Calculated properties

| formula | symmetry | theory | surface energy [J/m²] |
|---|---|---|---|
| (112)-oriented OsRuZrSi surface | P4/nmm, No. 129 | DFT-r2SCAN | 2.22 |